Formula, Case, Method, Zinc-67 nuclear quadrupole coupling constant (NQCC) [MHz], Spin density integrated over the atom's Voronoi cell [electrons]
zinc oxide, "Cu_{Zn}-N_{O} pair, charge 0, spin 1, about C1 symmetry, nucleus: Zn with 3 O at 1.96 Å and 1 N at 2.06 Å, 3.16 Å from the atom with the most spin", DD-PBE0 on HSE06 geometries, 16.2, 0.058